1. AlFeSm3S7 in P6_3, No. 173: r²SCAN maximum phonon frequency 493 cm⁻¹, maximum longitudinal phonon frequency at the Gamma point 491 cm⁻¹, average phonon frequency 205 cm⁻¹, equivalent Debye temperature for the first phonon frequency moment 393 K, largest frequency gap in the phonon band structure 68 cm⁻¹, zero-point energy correction 38.1 meV atom⁻¹
2. Ba3CrHf2O9 in C2/m: r2SCAN+U maximum phonon frequency 801 cm⁻¹, maximum longitudinal phonon frequency at the Gamma point 798 cm⁻¹, average phonon frequency 298 cm⁻¹, equivalent Debye temperature for the first phonon frequency moment 572 K, largest frequency gap in the phonon band structure 66 cm⁻¹, zero-point energy correction 55.5 meV atom⁻¹
3. TiMgBi2O6 in R3, No. 146: r²SCAN maximum phonon frequency 711 cm⁻¹, maximum longitudinal phonon frequency at the Gamma point 711 cm⁻¹, average phonon frequency 318 cm⁻¹, equivalent Debye temperature for the first phonon frequency moment 609 K, largest frequency gap in the phonon band structure 27 cm⁻¹, zero-point energy correction 59.1 meV atom⁻¹
4. ZnPtSc in Cmcm, No. 63: r²SCAN maximum phonon frequency 254 cm⁻¹, average phonon frequency 149 cm⁻¹, equivalent Debye temperature for the first phonon frequency moment 287 K, largest frequency gap in the phonon band structure 16 cm⁻¹, zero-point energy correction 27.8 meV atom⁻¹, isochoric specific heat capacity (298 K) 0.233 J/g·K
5. Ta5As4 in I4/m, No. 87: r²SCAN maximum phonon frequency 258 cm⁻¹, average phonon frequency 165 cm⁻¹, equivalent Debye temperature for the first phonon frequency moment 316 K, largest frequency gap in the phonon band structure 0 cm⁻¹, zero-point energy correction 30.7 meV atom⁻¹, isochoric specific heat capacity (298 K) 0.176 J/g·K
6. La2Se3O12 in R-3c, No. 167: r²SCAN maximum phonon frequency 976 cm⁻¹, maximum longitudinal phonon frequency at the Gamma point 976 cm⁻¹, average phonon frequency 368 cm⁻¹, equivalent Debye temperature for the first phonon frequency moment 705 K, largest frequency gap in the phonon band structure 413 cm⁻¹, zero-point energy correction 68.4 meV atom⁻¹
7. lucabindiite (KAs4O6Cl): r2SCAN+rVV10 maximum phonon frequency 820 cm⁻¹, average phonon frequency 316 cm⁻¹, equivalent Debye temperature for the first phonon frequency moment 606 K, largest frequency gap in the phonon band structure 205 cm⁻¹, zero-point energy correction 58.8 meV atom⁻¹, isochoric specific heat capacity (298 K) 0.502 J/g·K
8. YNaS2 in R-3m, No. 166: r²SCAN maximum phonon frequency 333 cm⁻¹, maximum longitudinal phonon frequency at the Gamma point 333 cm⁻¹, average phonon frequency 187 cm⁻¹, equivalent Debye temperature for the first phonon frequency moment 359 K, largest frequency gap in the phonon band structure 0 cm⁻¹, zero-point energy correction 34.8 meV atom⁻¹